DFT results

Ga1 Pt1 Sc1 (space group Pnma), r2SCAN cell and atomic positions, with c > a > b by PBEsol + Boltzmann transport with a constant mean free path (remark: not checked against measurements) → transverse Lorentz-force magnetoresistance Δρ/ρ (mean over three axes, B × MFP = 100 T nm) 2.2 %, transverse Lorentz-force magnetoresistance Δρ/ρ (mean over three axes, B × MFP = 1000 T nm) 49 %, orbital LMR at B × MFP = 100 T nm (mean of three axes) 0.94 %, orbital LMR at B × MFP = 1000 T nm (mean of three axes) 16 %
CuAl2 (space group I4/mcm), free-standing 0.75 nm thick (101) film, 12 atomic layers, both faces Al-terminated and cut 0.34 Å above the next Cu layer, with 4.3 H atoms/nm² adsorbed in an ordered layer on the top face, 300 K, current along [010] by PBEsol on rescaled r2SCAN geometries (remark: not checked against measurements) → ballistic conductance per unit width at E − E_F = -0.2 eV 5.45 G₀/nm, ballistic conductance per unit width at E − E_F = -0.1 eV 4.74 G₀/nm, ballistic conductance per unit width at E − E_F = +0.1 eV 5.51 G₀/nm, ballistic conductance per unit width at E − E_F = +0.2 eV 5.52 G₀/nm
ZrSiO4 (space group I41/amd), F on O's site by r2SCAN with HSE06 band edges + a polaron self-interaction correction (remark: a charge may not be stable; such peaks were too low in GaN; this method missed its lab check on levels) → emission peak energy for radiative hole capture in charge state 0 4.47 eV
the gas-phase dissociation Ru(CO)2(CNMe)⁻ → Ru(CO)2⁻ + CNMe, CNMe: methyl isocyanide by ωB97M-V//ωB97X-D3(BJ) (remark: not checked against measurements) → dissociation energy at 0 K 1.57 eV
SiHOH* → SiOH* + H* on the Si-terminated tetragonal MoSi₂(112) surface by r2SCAN+rVV10//rev-vdW-DF2 (remark: the same calculation in rev-vdW-DF2 missed its lab check) → barrier height from the adsorbed reactant to the transition state 0.68 eV
F_O in amorphous In-Zn oxide (In:Zn = 5:1) by DD-PBE0 (remark: a learned potential made the glass; not checked against measurements; the sites that gave a value needn't be typical) → intersite standard deviation of the energy change on filling the oxygen vacancy (per ½F₂ consumed, vacant site charge +2, filled site charge +1, ε_F at the CBM) 0.50 eV, intersite standard deviation of the energy change on filling the oxygen vacancy (per ½F₂ consumed, vacant site charge 0, filled site charge +1, ε_F at the CBM) 0.73 eV
wurtzite GaN(0001) capacitor with short-circuited Pd(111) electrodes, thickness = 8 cation planes, misfit strain applied to the fcc Pd electrodes, abrupt interfaces and a single domain assumed by r2SCAN+rVV10 (remark: not checked against measurements) → fraction of the bulk out-of-plane polarization retained at the center of the film 100 %
bulk crystalline iridium acetylacetonate [Ir(acac)3], molecular crystal, SG P21/c, 4 f.u./primitive cell, hypothetical packing modeled on the Cr analog by rev-vdW-DF2 (remark: this method missed its lab check on differences between like compounds; this functional's sublimation energies depend on the pseudopotentials) → static-lattice sublimation energy 147.9 kJ/mol, Δ_subH at 298 K 140.9 kJ/mol, crystal dissociation energy into unrelaxed monomers 155.1 kJ/mol, monomer relaxation energy E(optimized) − E(crystal geometry) -7.3 kJ/mol